Computed values

Task: estimate the r2SCAN+rVV10 result for the reaction Zr-O + H2 → Zr-H + H-O of one molecule with one Zr-O bond in amorphous phase of Zr2Al2O7 (one representative bond of length 2.17 Å between the attacked Zr (bound to 7 O) and the departing O (bound to 1 Al and 2 Zr, at 97° and 107° to the bond)) (remark: a learned potential made the glass; other bonds change too; rough, as the saddle's unstable mode wasn't resolved; the attacked bond doesn't fully break).
Answer: ΔZPE‡ relative to the separated gas molecule and glass host 0.18 eV

Q: What does PBEsol ΔSCF on r2SCAN+rVV10 geometries give for a surface Rh atom (bonded to 9 Rh, and to Cl of the adsorbate; level with the adsorbate-free surface's top heavy atom; one of 4 alike) beside the adsorbed product of the step SiCl4 → SiCl3* + Cl* on clean Rh(111) (surface coverage 1.01 nm⁻²) (remark: its lab check passed, but had no case like this; the product may have lower forms)?
A: The Rh 3d5/2 binding energy (referenced to the Fermi level, calibrated to one measured line) is 306.88 eV and the Rh 3d5/2 relative binding energy (substrate line set to zero) is -0.33 eV.

Task: estimate the DFT (r2SCAN) result for C on O's site near the interface of amorphous HfO2 on amorphous InGa3Zn2O8 (6.8 Å into the amorphous InGa3Zn2O8 from interface 2) (remark: one site in one model; one charge is only metastable; the glass itself may hold the carrier; the defect moves or rebonds away from this site; includes a wider rearrangement of the stack; an unsure charge correction; the same calculation in HSE06 missed its lab check).
Answer: trap energy ET − EV for the +6/-2 transition, with respect to the a-InGa3Zn2O8 valence band 2.01 eV

Q: What does r2SCAN+rVV10 on r2SCAN geometries give for an extra Ni atom in densified amorphous SiO2 (mean over cells' lowest sites) (remark: not checked against measurements; the glass is a bond-switching model)?
A: The transition level ε(2+/+) measured from the VBM is 1.97 eV, the transition level ε(+/0) measured from the VBM is 3.67 eV and the transition level ε(0/-) measured from the VBM is 4.75 eV.

Task: estimate the hybrid DFT (HSE06) result for a near-interface V_Ga-H defect in a pseudomorphic Al0.25Ga0.75N/GaN(0001) heterostructure (4.2 Å into the Al0.25Ga0.75N from interface 1, the Ga face, (0001), of GaN against Al0.25Ga0.75N) (remark: one site in one model; not checked against measurements).
Answer: binding energy (positive if bound) relative to interstitial H 5.0 Å into the Al0.25Ga0.75N (Fermi level at mid-gap of GaN) 3.60 eV and binding energy (positive if bound) relative to interstitial H 5.0 Å into the Al0.25Ga0.75N (Fermi level at the CBM of GaN) 3.49 eV

Q: What does RPBE give for a single Mn adatom on Ru(10-10) (remark: the same calculation in r2SCAN+rVV10 missed its lab check on metal adatoms; the program warned about an electronic state; the slab's magnetism may be an artefact)?
A: The adatom adsorption energy E_ads (gas-phase atom as zero, negative if bound) is -3.393 eV.

Q: What does RPBE at r2SCAN's lattice give for a N–Al defect pair (N_O–Al_Hf) in ordered Hf0.5Zr0.5O2 (space group Pc) (polar orthorhombic phase, Hf and Zr in alternate (001) planes, charge +1, at a 3-fold site of O, C1 symmetry, local vibrational mode: the only one, mainly a stretch of O-N) (remark: its lab check passed, but had no case like this)?
A: The harm. freq. is 913 cm-1.

Task: estimate the r2SCAN with half a core hole result for an O atom (neighbours In at 2.16 Å (which has 5 O), In at 2.16 Å (5 O), In at 2.26 Å (5 O), In at 2.27 Å (6 O); 2.71 Å from the defect) at an O vacancy (charge +2; the missing O was bonded to 3 In; nearest metals In at 2.1 Å, In at 2.3 Å, In at 2.4 Å, In at 3.0 Å and In at 3.2 Å) in amorphous In-Ga-Zn oxide (In:Ga:Zn = 5:1:6) (remark: such values missed their lab check; a learned potential made the glass).
Answer: change in oxygen K-edge X-ray absorption onset energy from that of the same atom without the defect -1.14 eV and centre-of-gravity shift of the O K-edge absorption spectrum with respect to the same atom in the defect-free cell 0.04 eV